Simulation summary

Compound	Symmetry	Functional	Result
NbRuSi2Y2	P-4m2	r2SCAN	partial DOS of Y 4d states at EF per eV and Y atom 0.51; partial DOS of Nb 4d states at EF per eV and Nb atom 0.81; partial DOS of Ru 4d states at EF per eV and Ru atom 0.83; partial DOS of Si 3p states at EF per eV and Si atom 0.21
AlCu5	P-62m	r2SCAN	partial DOS of Cu 3d states at EF per eV and Cu atom 0.086; partial DOS of Al 3p states at EF per eV and Al atom 0.41
La5Ir3Ga2	I213	r2SCAN	partial DOS of La 5d states at EF per eV and La atom 1.19; partial DOS of La 4f states at EF per eV and La atom 0.14; partial DOS of Ir 5d states at EF per eV and Ir atom 0.43; partial DOS of Ga 4s states at EF per eV and Ga atom 0.043; partial DOS of Ga 4p states at EF per eV and Ga atom 0.83
Al3Mo12Ni	Pmmm	r2SCAN	partial DOS of Mo 4d states at EF per eV and Mo atom 0.50; partial DOS of Ni 3d states at EF per eV and Ni atom 1.12; partial DOS of Al 3p states at EF per eV and Al atom 0.12
MnFeAl2	Pmm2	r2SCAN	partial DOS of Mn 3d states at EF per eV and Mn atom 0.63; partial DOS of Fe 3d states at EF per eV and Fe atom 0.60; partial DOS of Al 3p states at EF per eV and Al atom 0.20
Ba2PdPt3Al4	P-4m2	r2SCAN	partial DOS of Ba 5d states at EF per eV and Ba atom 0.55; partial DOS of Pd 4d states at EF per eV and Pd atom 0.20; partial DOS of Pt 5d states at EF per eV and Pt atom 0.28; partial DOS of Al 3p states at EF per eV and Al atom 0.57
IrSc2Zn	P4/mmm	r2SCAN	partial DOS of Sc 3d states at EF per eV and Sc atom 0.66; partial DOS of Ir 5d states at EF per eV and Ir atom 0.15; partial DOS of Zn 3d states at EF per eV and Zn atom 0.020
Ir2La8Ru3	C2/m	r2SCAN	partial DOS of La 5d states at EF per eV and La atom 0.31; partial DOS of La 4f states at EF per eV and La atom 0.030; partial DOS of Ru 4d states at EF per eV and Ru atom 0.17; partial DOS of Ir 5d states at EF per eV and Ir atom 0.081